First-principles data

formula & case & functional & remark & result \\
\hline
Te-doped Si (Fd-3m, 3.9×10²⁰ cm⁻³, 0.781 at.% substitutional Te) & periodic charge-neutral doping, pristine r2SCAN lattice constants, SOC not included & LAK on r2SCAN geometries & the same calculation in HSE06 missed its lab check & calculated Δ(E$_{C}$ − E$_{V}$) of the pristine host with the same density n of jellium-compensated electrons -0.004 eV; Drude effective mass of the pure host with as many conduction electrons on a homogeneous positive background 0.375 m0; bare plasma frequency ω$_{p}$ of the dopant-free host with equally many electrons in jellium 1.69 eV \\
Mg-substituted GaAs (F-43m, 1.56% Mg occupancy on the Ga site, 3.4×10²⁰ cm⁻³) & periodic charge-neutral doping, pristine r2SCAN lattice constants, SOC not included & LAK on r2SCAN geometries & the same calculation in HSE06 missed its lab check & calculated band gap change of the undoped host at the same hole concentration in a jellium background 0.000 eV; absorption-edge upshift ΔE (undoped host + jellium, same hole concentration p) 0.281 eV; optical effective mass m*$_{opt}$ of the dopant-free host with as many holes and a uniform neutralizing background 0.411 m0; unscreened plasma energy of the pristine host with as many holes and a uniform compensating background charge 1.07 eV \\
Si3Ge (P-4m2) with B on 2.08% of the Ge sites (2.5×10²⁰ cm⁻³) & ordered alloy, periodic array of neutral dopants, at the undoped r2SCAN lattice, no spin-orbit coupling & TASK on r2SCAN geometries & the same calculation in HSE06 missed its lab check & calculated band gap change of the undoped host at the same hole concentration in a jellium background 0.006 eV; optical effective mass m*$_{opt}$ of the dopant-free host with as many holes and a uniform neutralizing background 0.287 m0; unscreened plasma energy of the pristine host with as many holes and a uniform compensating background charge 1.10 eV \\
2H-MoSe2 (P63/mmc) with Re on 2% of the Mo sites (3.2×10²⁰ cm⁻³) & bulk layered crystal, periodic array of neutral dopants, at the undoped r2SCAN+rVV10 lattice, no spin-orbit coupling & r2SCAN on r2SCAN+rVV10 geometries & the same calculation in HSE06 missed its lab check & calculated Δ(E$_{C}$ − E$_{V}$) of the pristine host with the same density n of jellium-compensated electrons -0.001 eV \\
ZnO (space group P6_3mc) doped with 8.8×10²⁰ cm⁻³ of Sb replacing 2.08% of the Zn atoms & non-SOC calculation, ordered array of charge-neutral dopants, undoped r2SCAN cell parameters, dopant point group 3m & TASK on r2SCAN geometries & the same calculation in HSE06 missed its lab check; another form is close in energy, and other methods may prefer it & calculated Δ(E$_{C}$ − E$_{V}$) of the pristine host with the same density n of jellium-compensated electrons -0.045 eV; increase in the optical gap ΔE$_{g}$,opt (undoped host, equal electron density in jellium) 1.059 eV; Drude effective mass of the pure host with as many conduction electrons on a homogeneous positive background 0.431 m0; bare plasma frequency ω$_{p}$ of the dopant-free host with equally many electrons in jellium 1.68 eV \\
Al-substituted SiGe (F-43m, 1.56% Al occupancy on the Si site, 3.7×10²⁰ cm⁻³) & ordered alloy, neutral dopants in a periodic supercell, undoped r2SCAN lattice parameters, without SOC & TASK on r2SCAN geometries & the same calculation in HSE06 missed its lab check & calculated band gap change of the undoped host at the same hole concentration in a jellium background 0.009 eV; optical effective mass m*$_{opt}$ of the dopant-free host with as many holes and a uniform neutralizing background 0.273 m0; unscreened plasma energy of the pristine host with as many holes and a uniform compensating background charge 1.36 eV \\
GaN (P63mc) with O on 6.25% of the N sites (2.7×10²¹ cm⁻³) & periodic array of neutral dopants, at the undoped r2SCAN lattice, no spin-orbit coupling & r²SCAN & the same calculation in HSE06 missed its lab check & calculated Δ(E$_{C}$ − E$_{V}$) of the pristine host with the same density n of jellium-compensated electrons -0.053 eV; increase in the optical gap ΔE$_{g}$,opt (undoped host, equal electron density in jellium) 2.169 eV; Drude effective mass of the pure host with as many conduction electrons on a homogeneous positive background 0.637 m0; bare plasma frequency ω$_{p}$ of the dopant-free host with equally many electrons in jellium 2.44 eV \\
3C-SiC (F-43m) with As on 0.926% of the C sites (4.5×10²⁰ cm⁻³) & periodic array of neutral dopants, at the undoped r2SCAN lattice, no spin-orbit coupling & LAK on r2SCAN geometries & the same calculation in HSE06 missed its lab check & calculated Δ(E$_{C}$ − E$_{V}$) of the pristine host with the same density n of jellium-compensated electrons -0.015 eV; Drude effective mass of the pure host with as many conduction electrons on a homogeneous positive background 0.336 m0; bare plasma frequency ω$_{p}$ of the dopant-free host with equally many electrons in jellium 1.36 eV \\